Simulation summary

| Compound | Symmetry | Theory | Result |
|---|---|---|---|
| tantalum tetratelluride | #130 | r²SCAN+rVV10 | 298 K rms displacement ⟨u_c²⟩^(1/2) of tantalum atoms 0.086 Å; r.m.s. amplitude of thermal vibration of Ta transverse to the c-axis at T = 298 K 0.080 Å; 298 K rms displacement ⟨u_c²⟩^(1/2) of tellurium atoms 0.098 Å; r.m.s. amplitude of thermal vibration of Te transverse to the c-axis at T = 298 K 0.094 Å |
| InAl₂N₃ | #9 | r²SCAN | N a-axis RMS displacement at 298 K 0.064 Å; rms displacement u_rms of N along [010] at T = 298 K 0.063 Å; 298 K rms displacement ⟨u_c²⟩^(1/2) of nitrogen atoms 0.065 Å |
| Cs2TiGe3O9 | P63/m | r²SCAN | 298 K rms displacement ⟨u_c²⟩^(1/2) of oxygen atoms 0.118 Å; r.m.s. amplitude of thermal vibration of O transverse to the c-axis at T = 298 K 0.105 Å |
| Mg2ScNbO6 | R3 | r²SCAN | 298 K rms displacement ⟨u_c²⟩^(1/2) of magnesium atoms 0.077 Å; r.m.s. amplitude of thermal vibration of Mg transverse to the c-axis at T = 298 K 0.072 Å; 298 K rms displacement ⟨u_c²⟩^(1/2) of scandium atoms 0.066 Å; r.m.s. amplitude of thermal vibration of Sc transverse to the c-axis at T = 298 K 0.063 Å; 298 K rms displacement ⟨u_c²⟩^(1/2) of niobium atoms 0.058 Å; r.m.s. amplitude of thermal vibration of Nb transverse to the c-axis at T = 298 K 0.057 Å |